With r²SCAN, we obtain for americium(III) oxybromide (P4/nmm) a net magnetic moment of 2.00 μB/atom.
With r²SCAN, we obtain for CoNSr (Pnma) a net magnetic moment of 0.59 μB/atom.
With r²SCAN, we obtain for CaMnSe2 (P-3m1) a net magnetic moment of 0.00 μB/atom.
Calculations on Y2CoSi3 (Fmmm) with r²SCAN yield a net magnetic moment of 0.00 μB/atom.
Calculations on Ce2CuKS4 (Cmcm) with r²SCAN yield a net magnetic moment of 0.00 μB/atom.
With r²SCAN, we obtain for Ag3FePd12 (P4/mmm) a net magnetic moment of 0.39 μB/atom.
Calculations on Cr2KO8Th (C2) with r2SCAN+U yield a net magnetic moment of 0.08 μB/atom.
Calculations on Mn2O6Sc (P-31m) with r2SCAN+U yield a net magnetic moment of 0.56 μB/atom.
Calculations on Al8Ir4V3 (Pm-3m) with r²SCAN yield a net magnetic moment of 0.50 μB/atom.
With r2SCAN+U, we obtain for BiCo(PO4)2 (P-3m1) a net magnetic moment of 0.00 μB/atom.
With r2SCAN+U+rVV10, we obtain for C18H30Ni2O24Zn (C2) a net magnetic moment of 0.05 μB/atom.
With r²SCAN, we obtain for PRuV (P21/m) a net magnetic moment of 0.00 μB/atom.
With r²SCAN, we obtain for Fe2NbTi3 (P4/mmm) a net magnetic moment of 0.06 μB/atom.
Calculations on doubly ordered perovskite NaNiO6WY with r2SCAN+U yield a net magnetic moment of 0.00 μB/atom.
Calculations on BiFeMg30O32 (P4/mmm) with r2SCAN+U yield a net magnetic moment of 0.05 μB/atom.
Calculations on Sn2TaTi5 (P-4m2) with r²SCAN yield a net magnetic moment of 0.59 μB/atom.
With r²SCAN, we obtain for Ni11SiY (C2/m) a net magnetic moment of 0.39 μB/atom.
Calculations on chromium trifluoride (Pnma) with r2SCAN+U yield a net magnetic moment of 0.00 μB/atom.
Calculations on Ni9Si2V (P4/mmm) with r²SCAN yield a net magnetic moment of 0.02 μB/atom.
Calculations on CaFeP4O12 (C2/c) with r2SCAN+U yield a net magnetic moment of 0.00 μB/atom.
With r2SCAN+rVV10, we obtain for Fr3NpCl6 (C2/m) a net magnetic moment of 0.40 μB/atom.
Calculations on AcLiNpO5 (C2/c) with r2SCAN+U yield a net magnetic moment of 0.00 μB/atom.
Calculations on Ca2MgNiSr (P4/mmm) with r²SCAN yield a net magnetic moment of 0.11 μB/atom.
Calculations on Fe5Mg (F-43m) with r²SCAN yield a net magnetic moment of 2.14 μB/atom.